Computed values

Task: estimate the HSE result for the Ta interstitial in β-silicon nitride [P63/m] (charge +2, spin 3/2, about S6 symmetry, nucleus: N with 3 Si at 1.77 to 1.79 Å and 1 Ta at 2.37 Å, 2.37 Å from the atom with the most spin, mean of 6 alike).
Answer: principal component of A(¹⁴N) with the smallest absolute value -0.22 MHz, ¹⁴N principal hyperfine coupling constant (middle by magnitude) -0.60 MHz, ¹⁴N HFC tensor principal value of greatest magnitude -1.15 MHz and core spin-polarisation contribution to the ¹⁴N Fermi contact term 0.22 MHz